DFT results

| crystal | space group | system | functional | remark | result |
|---|---|---|---|---|---|
| monoclinic ZrSnO4 | P2/c, #13 | - | HSE06 | - | theoretical VBM–CBM gap 5.2 eV |
| orthorhombic Sc7Co2Te2 | Imm2, #44 | (0 0 1) surface plane | r2SCAN | - | surface energy 1.0 J/m² |
| orthorhombic palladium monosilicide | - | dilute Ag dopant | r2SCAN | - | heat of solution of silver on the silicon sublattice 0.57 eV; solution energy of Ag on the Si site at saturation 0.57 eV; volume change per Ag atom substituting for Si 3.8 Å3; Ag–vacancy binding energy for Ag on the Si site -0.27 eV |
| tetragonal Mg7WBe8Si16P32 | I-4, #82 | - | r2SCAN | - | B0 89 GPa |
| orthorhombic Sc2ZrCo | Pnma, #62 | (0 1 0) surface plane | r2SCAN | - | energy of hydrogen adsorption with the regularized-restored SCAN (r²SCAN) functional -1.20 eV; energy of nitrogen adsorption with the regularized-restored SCAN (r²SCAN) functional -2.80 eV; E_ads(H) − E_ads(N) (r2SCAN) 1.60 eV |
| orthorhombic AuSi | Pnma, #62 | (1 1 1) surface plane | r²SCAN+rVV10 | perhaps lowered by a distortion | surface energy 0.9 J/m² |
| tetragonal Ba4Sr3Zn | P4/mmm, #123 | - | r²SCAN+rVV10 | - | specific surface energy of the easiest face in its most favourable termination 0.33 J/m² |
| NbBe4 | I4/mmm | - | r2SCAN | - | calculated density 4.31 g cm⁻³; decomposition energy (negative if stable) 20 meV per atom; crystal binding energy relative to isolated atoms 4.55 eV per atom; total DOS at the Fermi energy 0.19 per eV per atom |